DFT results

We ran r2SCAN-D4//ωB97X-D3(BJ) on the gas-phase dissociative ionization e⁻ + As(SiMe3)Cl2 → AsCl2⁺ + SiMe3 + 2 e⁻ (remark: not checked against measurements) and found that its thermochemical threshold at 0 K is 11.22 eV.
When an N atom (bonded to 2 H, and to Ti of the surface) of intact adsorbed NH2 on TiN(111) slab capped by a complete O plane in place of the next N plane, with one O–H bond per three capping O atoms (coverage 1.08 per nm²) is calculated with r2SCAN ΔSCF on r2SCAN+rVV10 geometries (remark: its lab check passed, but had no case like this; an idealized termination; at best metastable, as a reacted form is lower; a bond of the surface opens; the hole is probably overscreened in this small cell), the Fermi-referenced N 1s XPS binding energy calibrated to a single measured peak is 398.92 eV, the nitrogen 1s core-electron binding energy shift (ΔCEBE) from the same level in the substrate is 1.71 eV and the screening component of the substrate-referenced nitrogen 1s binding-energy shift is 1.66 eV.
When the gas-phase reaction MoO(NH2)4 → MoO(NH2)3 + NH2 is calculated with r2SCAN-D4//PBE0-D3(BJ) (remark: not checked against measurements), the ΔH_diss(298 K) of the bond is 216.6 kJ mol⁻¹.
When CHCCHCHC adsorbed on the Si-terminated NbSi₂(101̄2) surface is calculated with r2SCAN+rVV10//rev-vdW-DF2 (remark: the same calculation in rev-vdW-DF2 missed its lab check), the E_form using CH₄ gas and H₂ gas as references is 6.03 eV.
When monoclinic (P21/c) Hf₀.₅Zr₀.₅O₂ with Al on 6.25% and Ge on 3.12% of cation sites and compensating vacancies on 1.56% of O sites (stress-free, one quasi-random Zr15Hf14Al2GeO63 cell) is calculated with r2SCAN+rVV10 (remark: not checked against measurements), the smallest pseudocubic lattice constant is 5.087 Å, the intermediate pseudocubic lattice constant is 5.134 Å and the max(apc, bpc, cpc) is 5.309 Å.
We ran r2SCAN+rVV10 on a C atom (in a molecule with no bond to the surface; bonded to 2 H, C and Ru) of intact adsorbed RuCpEt(CO)2 on SiO₂ (amorphous, 4.1 surface OH per nm²) (coverage 0.69 per nm²) (remark: one small patch, and a learned potential made the glass; the surface is metastable, as it has a lower form) and found that its bond length d(C-H) is 1.09 Å, its internuclear distance of the carbon-carbon bond is 1.52 Å, its bond length d(C-Ru) is 2.16 Å and its z coordinate relative to the highest non-hydrogen atom of the slab without adsorbate is 0.3 Å.
We ran PBE0-D3(BJ)/SMD//B3LYP-D4 on Ge-Sn bond breaking by H2O in the water-solvated GeH₂(OH)-SnH₃ cluster model of GeSn (3 further explicit waters, in pure water, direct path with no adduct) (remark: this method missed its lab check; the change with temperature is unreliable) and found that its per-bond log10 TST rate (rate in s⁻¹) in water alone at T = 80 °C is -5.5 and its per-bond log10 TST rate (rate in s⁻¹) in water alone at T = 160 °C is -3.5.
We ran rev-vdW-DF2 on the band of the rock of AsH2 bonded to Ge (one mode per cell) at the reacting site after the step AsH3(g) → AsH2* + H* (at the two atoms of one dimer (bare Ge and bare Ge)) on Si(001)-(2×1) slab with the remaining surface sites passivated by hydrogen (2.4 nm² cell) (remark: not checked against measurements; the product may have lower forms) and found that its infrared intensity per cell for polarization perpendicular to the surface is 0.3 km/mol.